First-principles data

Cu2SnSe2S (Cc) / r²SCAN / mean atomic volume: 22 Å³/atom
KZnSb (P63/mmc) / r²SCAN / volumetric mass density: 4.02 g cm⁻³ / decomposition energy ΔE_d (compound minus competing phases): -107 meV atom⁻¹ / cohesive energy of the solid: 2.15 eV/atom
half-Heusler MgPtSb (F-43m), (331) surface / r²SCAN / surface energy γ: 1.0 J m⁻²
MnNiF6 (R-3), start: r²SCAN / spin-polarised G₀W₀@r2SCAN / r²SCAN-based G₀W₀ offset of the lowest unoccupied d level above the conduction band edge: 0.00 eV
NiMg30YO32 (P4/mmm) / r2SCAN+U / bulk elastic modulus: 164 GPa
ordered Ga0.2Al0.8Sb (Imm2) / DD-r2SCANH with spin-orbit coupling / theoretical bandgap energy: 1.4 eV; vs experiment: Ga0.2Al0.8Sb (alloy, F-43m): band gap = 1.49 eV (300 K, cast ingot, p-type 8.6e17 to 2.8e18 cm-3, optical)
PbSc3B (Pm-3m) / r²SCAN / formation energy from the elements: -0.6 eV/atom
(110) PaYBa2O6 surface (Fm-3m) / r²SCAN / surface energy γ: 1.0 J m⁻²
SnPt6Sc (Fm-3m) / r²SCAN / shear modulus of elasticity: 81 GPa / E-modulus: 215 GPa
(110) AuSb surface (Fm-3m) / r2SCAN+rVV10 / work function Φ: 4.7 eV
ZrSb (P213), (110) surface / r²SCAN / surface energy γ: 1.2 J m⁻²
Sr2GaSbO6 (I4/m) / r2SCAN+U / formation energy from the elements: -2.6 eV/atom
(101) MoNbB surface (Cmcm) / r²SCAN / work function Φ: 4.5 eV
VSr2N3 (C2/c) / r²SCAN / maximum directional lattice thermal conductivity at 300 K from the Boltzmann transport equation with r2SCAN: 2.18 W m⁻¹ K⁻¹
Al2ZnGeN4 (I-42m) / HSEsol / theoretical bandgap energy: 4.3 eV
Ga2Ge2O7 (C2/c) / r2SCAN+rVV10 / formation energy from the elements: -2.0 eV/atom